First-principles data

Compound & Space group & Case & Functional & Remark & ω$_{max}$(Γ) [cm⁻¹] \\
\hline
Sc3ZnC & Pm-3m & - & HSE06 & without LO-TO splitting & 422 \\
BaN$_2$Ti & I-42d & - & r2SCAN & without LO-TO splitting & 855 \\
Hg2Mg2Se3Te & P-4m2 & - & PBEsol & without LO-TO splitting & 286 \\
ordered Mg$_{0.5}$Cd$_{0.5}$Sc & P4/mmm & - & PBEsol & without LO-TO splitting & 273 \\
ScCdPd4 & F-43m & on the lattice of ScCdNi4 & MACE-MPA-0 (machine-learned potential) & without LO-TO splitting & 480 \\
F$_2$OSe & P2$_1$/m & - & PBEsol+D3 & doubtful: it relaxed to a cell whose proportions differ from the given one's by over 8%; without LO-TO splitting & 931 \\
Ca$_2$Nb$_2$O$_7$ & Cmc2$_1$ & lattice parameters set to Sr$_2$Nb$_2$O$_7$ values & PBEsol & without LO-TO splitting & 851 \\
Al$_3$Cu$_2$RhZr$_3$ & P-62m & - & HSE06 & without LO-TO splitting & 357 \\